rev-vdW-DF2 run on Hf(NH3)Cp2Cl2 adsorbed on Hf/N-terminated HfN(100) (remark: some starts fell apart, so it may be short-lived) finished: shortest C–Hf bond length between adsorbate and surface = 2.34 angstrom, shortest H–Hf bond length between adsorbate and surface = 2.32 angstrom, shortest Cl–Hf bond length between adsorbate and surface = 2.75 angstrom, r_max(C–C), adsorbate-internal bonds = 1.56 angstrom, d_max(Hf-C) within the adsorbate = 2.62 angstrom, Hf–H bond distance in the adsorbate = 2.17 angstrom